First-principles data

formula	space group	system	method	result
Sn3P4	P63/m	-	PBE	ρ 3.771 g/cm3; avg. NN distance rNN 2.544 Å; unit-cell parameter a 10.88 Å; c-axis length 4.128 Å; avg. NN distance at the P site (3 neighbors) 2.560 Å
Mo₃W	R3̄m	+2.4% axial strain in the [11̄00] direction	PBE	density of states within about 0.2 eV of the Fermi energy 0.595 states/eV per atom; mean Fermi velocity ⟨vF⟩ 7.297 10⁵ m/s; strain-induced change in total energy 8.103 meV per atom; σ_uniaxial (tensile > 0) 6.847 GPa
NbHfO4	Cmmm	at 8 GPa	MACE-MPA-0 (machine-learned potential)	V/N 12.1 Å^3/atom
YRh5	P6/mmm	-	r2SCAN	density of states within about 0.2 eV of the Fermi energy 1.128 states/eV per atom
S₄Se₂Sn₃	P3̄m1	+1.5% (0001) biaxial strain, out-of-plane dimension fixed	MACE-MPA-0+D3(BJ) (machine-learned potential)	strain-induced change in total energy 4.888 meV per atom; mean in-plane normal stress in the tension-positive convention 2.116 GPa
As₂Ga₃P	I4̄m2	in the Al₃PAs₂ lattice	PBEsol	lowest zone-center optical phonon frequency (negative if imaginary) 72.20 cm⁻¹
C₇GeSi₆	R3m	in the SnSi₆C₇ lattice	GFN1-xTB (tight binding)	harmonic average of the effective mass of holes over crystal directions 0.894 m_0
Hf2VRu	P4/mmm	-	MACE-MPA-0 (machine-learned potential)	incompressibility 144 GPa